Simulation summary

Crystal & System & Theory & Remark & Desorption energy of the etch product [eV] \\
\hline
GaF3 (01-12) facet at its site of sixfold coordination & reaction Ga(acac)3* → Ga vacancy + Ga(acac)3(g) at a top Ga atom (originally bonded to 6 F), 2.01 nm² cell & r²SCAN+rVV10 & not checked against measurements; a state may be metastable & 3.85 \\
YF3(010) with one added YF3 unit & reaction Y* + 3 F* → YF3(g) at the added Y atom (originally bonded to 6 F), 1.66 nm² cell & RPBE//r²SCAN+rVV10 & not checked against measurements & 1.92 \\